Simulation summary

Within transition-state theory on optB88-vdW//r2SCAN+rVV10, the reaction C5H14NSi* → CH2* + C4H12NSi* at a full inhibitor layer of (dimethylamino)trimethylsilane (bound by SiMe3(NMe2) → SiC5H14N* + ½ H2; 2.0 per nm²) on clean Cu(100) (simulation cell cross-section 1.01 nm²) (remark: r2SCAN+rVV10 missed its lab check on layers' densities and losses; an unconfirmed saddle; faster ways of decomposing weren't searched; the product can fall back, so it assumes a further step that takes 1 s; the products may lie far above their lowest places; with estimated vibrations) is found to have a log10(net TOF / s⁻¹) at 150 °C, without competing reactions of -13.2, a log10(net TOF / s⁻¹) at 250 °C, without competing reactions of -10.7, a log10(net TOF / s⁻¹) at 350 °C, without competing reactions of -9.0 and a log10(net TOF / s⁻¹) at 450 °C, without competing reactions of -7.7.